{"formula": "luzonite Ga3AlAs4", "xc": "r²SCAN", "mean linear thermal expansion at 300 K [ppm/K]": 6.0, "mean linear thermal expansion from 300 to 1000 K [ppm/K]": 6.6, "fully quasi harmonic thermal expansion at 300 K [ppm/K]": 6.2, "mean Gruneisen parameter at 300 K": 0.78, "thermal pressure at 300 K [MPa/K]": 1.3, "zero point swelling [% of volume]": 0.39}
{"formula": "SrCaCuO3", "sg": "C2/m", "case": "at 300 K", "xc": "r²SCAN", "lattice thermal conductivity (a) [W/(m K)]": 6.6, "lattice thermal conductivity (b) [W/(m K)]": 7.9, "lattice thermal conductivity (c) [W/(m K)]": 5.0}
{"formula": "monoclinic Rh1 S4 Sb1", "sg": "C2/m", "xc": "r2SCAN + SOC", "remark": "The undoped crystal's own electrons and holes change the coefficient by 10 μV/K or more up to 10¹⁸ per cm³ at 900 K, and the second set's often at heavier doping and lower temperature too. Those values hang on the gap, and on giving electrons and holes the same relaxation time. r2SCAN usually makes a gap too narrow. HSE06 gives these bands a gap of 1.69 eV", "undoped Seebeck coefficient with scattering by density of states (600 K) [μV/K]": 76, "undoped Seebeck coefficient with scattering by density of states (900 K) [μV/K]": 18}
{"formula": "hexagonal Cd1 Pb1 Yb1", "sg": "P-62m", "xc": "r²SCAN", "superconducting temperature at other mu star (0.10) [K]": 0.00, "superconducting temperature at other mu star (0.16) [K]": 0.00}
{"formula": "tetragonal Ge1 P4 Sn1 Zn2", "sg": "I-4", "xc": "HSE06 + SOC", "undoped Seebeck coefficient (900 K) [μV/K]": -74}
{"formula": "triclinic Al2 Ba1 S6 Si1", "sg": "P1", "case": "at 600 K", "xc": "r²SCAN", "frequency below which heat is carried (50%) [cm-1]": 42, "frequency below which heat is carried (90%) [cm-1]": 253}
{"formula": "hexagonal tungsten sulfoselenide", "sg": "P-6m2", "xc": "r2SCAN and r2SCAN+rVV10", "refractive indices for light polarised (across c)": 3.744, "refractive indices for light polarised (along c)": 2.436}
{"formula": "hexagonal Ag1 Al2 Cu1 O4", "sg": "P-6m2", "xc": "r²SCAN", "rms displacement at 298 K (Ag, c) [Å]": 0.061, "rms displacement at 298 K (Ag, perpendicular to c) [Å]": 0.080, "rms displacement at 298 K (Cu, c) [Å]": 0.056, "rms displacement at 298 K (Cu, perpendicular to c) [Å]": 0.101, "rms displacement at 298 K (Al, c) [Å]": 0.064, "rms displacement at 298 K (Al, perpendicular to c) [Å]": 0.057}
{"formula": "rhombohedral Gd3 O6 Y1", "sg": "R-3", "xc": "r²SCAN", "remark": "without LO-TO splitting", "top optical phonon [cm-1]": 605}
{"formula": "Ca2HoTaO6", "sg": "P21/c", "xc": "r²SCAN", "highest mode slope [cm-1/GPa]": 4.7, "highest mode Gruneisen parameter": 0.92, "least Gruneisen parameter of modes from 50 cm-1": 0.1, "bulk modulus [GPa]": 157}
{"formula": "rhombohedral Ca3 Gd4 O9", "sg": "R3", "xc": "r2SCAN and HSE06", "remark": "signs depend on the cell's orientation", "piezoelectric strain coefficient (d11) [pC/N]": 1.7, "piezoelectric strain coefficient (d14) [pC/N]": 1.7, "piezoelectric strain coefficient (d15) [pC/N]": -19.6, "piezoelectric strain coefficient (d22) [pC/N]": -6.1, "piezoelectric strain coefficient (d31) [pC/N]": 0.8, "piezoelectric strain coefficient (d33) [pC/N]": -0.8}
{"formula": "pyrochlore Sm2Tc2O7", "xc": "r²SCAN", "rms displacement along one axis at 298 K (Sm) [Å]": 0.077, "rms displacement along one axis at 298 K (Tc) [Å]": 0.053, "rms displacement along one axis at 298 K (O) [Å]": 0.075}
{"formula": "hexagonal tungsten ditelluride", "sg": "P-6m2", "case": "at 600 K", "xc": "r2SCAN+rVV10", "frequency below which heat is carried (50%) [cm-1]": 46, "frequency below which heat is carried (90%) [cm-1]": 80}
{"formula": "hexagonal Ca7 Cl2 H12", "sg": "P-6", "case": "hole-type charge carriers", "xc": "r2SCAN + SOC", "remark": "The holes are so heavy that they may hop rather than move in bands, which the calculation assumes", "Seebeck coefficient at 300 K (doping 1e+18 per cm³) [μV/K]": 759, "Seebeck coefficient at 300 K (doping 1e+19 per cm³) [μV/K]": 561, "Seebeck coefficient at 300 K (doping 1e+20 per cm³) [μV/K]": 362, "Seebeck coefficient at 300 K (doping 1e+21 per cm³) [μV/K]": 162}
{"formula": "orthorhombic As1 Cu1 F7", "sg": "Imma", "xc": "r2SCAN and HSE06", "highest polar longitudinal frequency [cm-1]": 792}
{"formula": "orthorhombic Be1 O4 Zn3", "sg": "Pmn2_1", "xc": "r²SCAN", "rms displacement along one axis (Be, 0 K) [pm]": 5.9, "rms displacement along one axis (Be, 300 K) [pm]": 7.5, "rms displacement along one axis (O, 0 K) [pm]": 5.2, "rms displacement along one axis (O, 300 K) [pm]": 7.4, "rms displacement along one axis (Zn, 0 K) [pm]": 4.1, "rms displacement along one axis (Zn, 300 K) [pm]": 7.8}
{"formula": "monoclinic Ca1 Mg5 S6", "sg": "C2/m", "case": "at 600 K", "xc": "r²SCAN", "lattice thermal conductivity (a) [W/(m K)]": 3.3, "lattice thermal conductivity (b) [W/(m K)]": 3.1, "lattice thermal conductivity (c) [W/(m K)]": 3.4}
{"formula": "tetragonal Bi1 Sr2", "sg": "I4/mmm", "xc": "r2SCAN + SOC", "remark": "The undoped crystal's own electrons and holes change the coefficient by 10 μV/K or more up to 10²⁰ per cm³ at 300 K, up to 10²¹ at 600 K and up to 10²¹ at 900 K, and the second set's often at heavier doping and lower temperature too. Those values, of which some even have their sign reversed, hang on the overlap, and on giving electrons and holes the same relaxation time. r2SCAN can close a real gap. HSE06 gives these bands no gap", "undoped conductivity over relaxation time (300 K) [×10¹⁸ per Ω m s]": 17, "undoped conductivity over relaxation time (600 K) [×10¹⁸ per Ω m s]": 21, "undoped conductivity over relaxation time (900 K) [×10¹⁸ per Ω m s]": 25}
{"formula": "ZnSeO3", "sg": "Pbca", "xc": "r²SCAN", "calculated band gap [eV]": 4.68}
{"formula": "Ca3LaAs3", "sg": "P213", "xc": "r2SCAN+rVV10 and r2SCAN", "remark": "signs depend on the cell's orientation", "piezoelectric strain coefficient (d14) [pC/N]": 9.2}
{"formula": "tetragonal Cu1 In1 Si1 Te4", "sg": "I-4", "xc": "r2SCAN+rVV10", "remark": "without LO-TO splitting", "top optical phonon [cm-1]": 352}
{"formula": "stibioclaudetite (SbAsO3)", "sg": "P2_1/c", "case": "at 300 K", "xc": "r2SCAN+rVV10", "median speed (heat carriers along the worst direction) [km/s]": 1.1, "median lifetime (heat carriers along the worst direction) [ps]": 8.6}
{"formula": "rhombohedral C2 Hf2 Zr1", "sg": "R-3m", "xc": "PBEsol + SOC", "plasma energy [eV]": 3.3, "root mean square Fermi speed [×10⁶ m/s]": 0.41, "states of both spins at Fermi level [per eV per atom]": 0.38, "electron phonon coupling lambda": 0.21, "transport electron phonon coupling": 0.23, "phonon energy below which half of the transport coupling lies [meV]": 18}
{"formula": "rhombohedral sodium hexafluorobismuthate", "sg": "R-3", "xc": "r²SCAN", "electronic permittivity": 2.08, "ionic permittivity": 2.13, "refractive index": 1.44, "birefringence": 0.010, "reflectance below the gap": 0.033, "electronic polarisability [Å³ per formula unit]": 7.90}